We ran r2SCAN on orthorhombic Co₅Mo₂Rh (#38) and found that its net spin moment is 0.49 μB per atom.
When V4O9 (Pnma) (+0.5% uniaxial strain along [010]) is calculated with LDA, the net spin moment is 0.13 μB per atom.
We ran PBEsol on cubic AlCrHfRu (#216) ((111) plane strained biaxially by +0.8%) (remark: doubtful: the k-mesh, or the interpolation on it, may be too coarse) and found that its net spin moment is 0.75 μB per atom.
When monoclinic CuFe₂Ni₂Ru (#5) (up-up-down magnetic order) is calculated with HSE06, the net spin moment is 0.51 μB per atom.
When trigonal Ta₂Te₈VW (#156) ((0001) plane strained biaxially by -1.6%) is calculated with r²SCAN+rVV10 (remark: doubtful), the net spin moment is 0.08 μB per atom.
We ran LDA on rhombohedral MnPt₇ (#166) and found that its net spin moment is 0.00 μB per atom.
We ran HSE06 on hexagonal CrN₆NbW₄ (#187) (in the ferromagnetic phase) and found that its net spin moment is 0.36 μB per atom.
When orthorhombic Fe₂Pd₃PtRh₂ (#47) is calculated with PBEsol, the net spin moment is 1.08 μB per atom.
We ran PBEsol on TiCo3 (R-3m) and found that its net spin moment is 0.67 μB per atom.
When cubic O₂V (#225) (with the lattice vectors of WO₂) is calculated with rSCAN, the net spin moment is 0.33 μB per atom.
When FeIr4In3 (P4/mmm) (+2.4% biaxial strain in the (001) plane) is calculated with HSE06, the net spin moment is 0.61 μB per atom.
We ran N12 on trigonal Fe₃Mn₈Nb (#156) and found that its net spin moment is 0.24 μB per atom.